{"formula": "4H-SiC", "sg": "P63mc, No. 186", "case": "nearest-neighbor Si_C–Si_C pair, 4H host, defect with charge 0 and Cs point-group symmetry", "xc": "DFT (r2SCAN)", "mean separation of the defect's silicon atom from 4 neighbouring silicon atoms [Å]": 2.148, "net spin magnetic moment [μ_B]": 0}